Computed values

crystal, system, theory, remark, result
bilayer of MoSiGeN4 (N-Si-N-Mo-N-Ge-N from the bottom) on MoSi2N4 in AbBcBbA CaAbAaC stacking, "sites lettered from the bottom, anions in capitals, strained to a common lattice", optB86b-vdW, not checked against measurements, total energy relative to AbBcBbA BcCaCcB stacking 0.03 meV per unit cell; d_int (distance between the layers' facing atomic planes) 2.983 Å; electrostatic potential difference (vacuum above minus vacuum below) -721.0 mV; frequency of the shearing vibration between rigid layers 17.4 cm⁻¹; ω_LBM (rigid layers) 31.5 cm⁻¹
bilayer of WSiGeN4 (N-Ge-N-W-N-Si-N from the bottom) on WSiGeN4 (N-Si-N-W-N-Ge-N from the bottom) in AbBcBbA AbBcBbA stacking, "sites lettered from the bottom, anions in capitals", DFT (LDA), not checked against measurements, total energy relative to AbBcBbA BcCaCcB stacking 47.03 meV per unit cell; d_int (distance between the layers' facing atomic planes) 3.541 Å